Calculated properties

Task: estimate the r2SCAN ΔSCF on r2SCAN+rVV10 geometries result for a Mn atom (in CHMnO2; bonded to O, and to 3 O of the surface) of the adsorbed product of the step O-Mn(EtCp)* + HCOOH → O-Mn(O2CH)* + EtCpH (earlier: Mn(EtCp)2 binds at O-H and loses EtCp as EtCpH) on (101) face of alpha-cristobalite SiO2 carrying 4.9 hydroxyls per square nanometre as single silanols (surface coverage 0.61 nm⁻²) (remark: not checked against measurements; the product may have lower forms; less sure, as electrons probably drifted into a level that the hole pulls down; about the mean of a spin-split line; less sure for a transition metal in a compound).
Answer: core-level Mn 2p3/2 binding-energy shift (relative to Mn bonded to 8 C in gaseous Mn(MeCp)(CO)3) 1.27 eV and final-state (screening) part of the Mn 2p3/2 shift (relative to Mn bonded to 8 C in gaseous Mn(MeCp)(CO)3) 1.88 eV